Calculations on the reaction O-[C3H9Si]* + RuCp2 → O-Ru(C5H5)* + [C3H9Si]C5H5 (RuCp2 = bis(cyclopentadienyl)ruthenium) at a full inhibitor layer of (dimethylamino)trimethylsilane (bound by SiMe3(NMe2) + H* → SiC3H9* + C2H7N; 0.7 per nm²) on amorphous SiO$_2$ with a methylated surface, used as a model of SiOCH, having 2.8 Si-CH$_3$ and 1.4 OH per square nanometer (1.45 nm² surface unit cell, gas-phase pressure of 10 Pa) with transition-state theory on optB88-vdW//r2SCAN+rVV10 (remark: not checked against measurements; a higher saddle may lie on the way; from a constrained structure, not a true saddle; one patch of a glass that a learned potential made; the slab may have a lower form; with estimated vibrations) yield a log10 of the net turnover frequency in s⁻¹ at 150 °C, neglecting competing reactions of -32.6, a log10 of the net turnover frequency in s⁻¹ at 250 °C, neglecting competing reactions of -26.3 and a log10 of the net turnover frequency in s⁻¹ at 350 °C, neglecting competing reactions of -22.1. Calculations on the reaction [C2H5O]* + Mo(NtBu)2(NMe2)2 → NMe2* + [C2H5O]Mo(NtBu)2(NMe2) (Mo(NtBu)2(NMe2)2 = bis(tert-butylimido)bis(dimethylamido)molybdenum) at a full inhibitor layer of ethanol (bound by EtOH → C2H5O* + ½ H2; 6.7 per nm²) on clean TiN (100) facet (1.78 nm² surface unit cell, gas-phase pressure of 10 Pa) with transition-state theory on r2SCAN+rVV10 (remark: not checked against measurements; from a constrained structure, not a true saddle; the final products' energy is unknown; with estimated vibrations) yield a log10 of the net turnover frequency in s⁻¹ at 150 °C, neglecting competing reactions of -55.0, a log10 of the net turnover frequency in s⁻¹ at 250 °C, neglecting competing reactions of -45.9 and a log10 of the net turnover frequency in s⁻¹ at 350 °C, neglecting competing reactions of -39.7. With transition-state theory on r2SCAN+rVV10, we obtain for the reaction MoCp2H2 → MoH(C5H5)2* + H* (MoCp2H2 = bis(cyclopentadienyl)dihydridomolybdenum) on clean Cu(111) (0.88 nm² surface unit cell, gas-phase pressure of 10 Pa) (remark: this method missed its lab check on sticking probabilities; assumes that the H is carried off) a log10 of the net turnover frequency in s⁻¹ at 150 °C, neglecting competing reactions of 4.2, a log10 of the net turnover frequency in s⁻¹ at 250 °C, neglecting competing reactions of 4.2, a log10 of the net turnover frequency in s⁻¹ at 350 °C, neglecting competing reactions of 4.1 and a log10 of the net turnover frequency in s⁻¹ at 450 °C, neglecting competing reactions of 4.1. Calculations on the reaction HfCl4 → HfCl3* + Cl* at a full inhibitor layer of benzotriazole (bound by benzotriazole → C6H5N3*; 2.0 per nm²) on bare W(110) (1.48 nm² cell, gas at 10 Pa) with transition-state theory on optB88-vdW//r2SCAN+rVV10 (remark: not checked against measurements; the product can fall back, so it assumes a further step that takes 1 s; with estimated vibrations) yield a log10 of the net turnover frequency in s⁻¹ at 150 °C, neglecting competing reactions of 4.1, a log10 of the net turnover frequency in s⁻¹ at 250 °C, neglecting competing reactions of 2.7 and a log10 of the net turnover frequency in s⁻¹ at 350 °C, neglecting competing reactions of 0.1. Calculations on the reaction O-[C4H12NSi]* + HfCpCl3 → O-Hf(C5H5)Cl2* + [C4H12NSi]Cl (HfCpCl3 = trichloro(cyclopentadienyl)hafnium) at a full inhibitor layer of bis(dimethylamino)dimethylsilane (bound by SiMe2(NMe2)2 + H* → SiC4H12N* + C2H7N; 1.7 per nm²), less one molecule per cell, on amorphous HfO$_2$ film surface with an areal OH density of 6.7/nm² (1.19 nm² surface unit cell, gas-phase pressure of 10 Pa) with transition-state theory on optB88-vdW//r2SCAN+rVV10 (remark: not checked against measurements; one patch of a glass that a learned potential made; with estimated vibrations) yield a log10 of the net turnover frequency in s⁻¹ at 150 °C, neglecting competing reactions of -15.2, a log10 of the net turnover frequency in s⁻¹ at 250 °C, neglecting competing reactions of -12.8 and a log10 of the net turnover frequency in s⁻¹ at 350 °C, neglecting competing reactions of -11.2. With transition-state theory on r2SCAN+rVV10, we obtain for the reaction O-H* + AlMe3 → O-AlMe2* + CH4 (AlMe3 = trimethylaluminium) at a full inhibitor layer of (dimethylamino)trimethylsilane (bound by SiMe3(NMe2) + H* → SiC3H9* + C2H7N; 2.7 per nm²) on amorphous Al$_2$O$_3$ film surface with an areal OH density of 7.2/nm² (1.11 nm² surface unit cell, gas-phase pressure of 10 Pa) (remark: not checked against measurements; one patch of a glass that a learned potential made; the slab has a lower form; with estimated vibrations) a log10 of the net turnover frequency in s⁻¹ at 150 °C, neglecting competing reactions of 1.6, a log10 of the net turnover frequency in s⁻¹ at 250 °C, neglecting competing reactions of 0.9 and a log10 of the net turnover frequency in s⁻¹ at 350 °C, neglecting competing reactions of 0.4. Calculations on the reaction Ta(NMe2)5 → C10H29N5Ta* + H* (by C-H scission; Ta(NMe2)5 = pentakis(dimethylamido)tantalum) at a full inhibitor layer of bis(dimethylamino)dimethylsilane (bound by SiMe2(NMe2)2 → SiC6H17N2* + ½ H2; 1.9 per nm²) on clean Ru(0001) (1.57 nm² surface unit cell, gas-phase pressure of 10 Pa) with transition-state theory on rev-vdW-DF2//r2SCAN+rVV10 (remark: not checked against measurements; a product has no bond to the surface, and might desorb; an unconfirmed saddle; assumes that the H is carried off; the inhibitors move aside, over an unknown barrier; with estimated vibrations) yield a log10 of the net turnover frequency in s⁻¹ at 150 °C, neglecting competing reactions of -19.3, a log10 of the net turnover frequency in s⁻¹ at 250 °C, neglecting competing reactions of -16.8 and a log10 of the net turnover frequency in s⁻¹ at 350 °C, neglecting competing reactions of -15.1. Calculations on the reaction [C2H2N3]* + HfCl4 → Cl* + [C2H2N3]HfCl3 at a full inhibitor layer of 1,2,4-triazole (bound by triazole + NH2* → C2H2N3* + NH3; 3.4 per nm²) on amorphous Si$_3$N$_4$ surface with 4.3 NH$_2$ nm⁻² and 4.3 NH nm⁻² (1.16 nm² surface unit cell, gas-phase pressure of 10 Pa) with transition-state theory on ωB97M-V//r2SCAN+rVV10 (remark: not checked against measurements; its edge-sharing tetrahedra may be unusually reactive; one patch of a glass that a learned potential made; the slab has a lower form; with estimated vibrations) yield a log10 of the net turnover frequency in s⁻¹ at 150 °C, neglecting competing reactions of -15.5, a log10 of the net turnover frequency in s⁻¹ at 250 °C, neglecting competing reactions of -10.1 and a log10 of the net turnover frequency in s⁻¹ at 350 °C, neglecting competing reactions of -6.5.